Computed values

At the SevenNet-0 (machine-learned potential) level, a GaAl$_{2}$As$_{3}$(100) slab in #31 (film thickness 12.1 Å) shows a surface energy σ of 0.6 J m-2.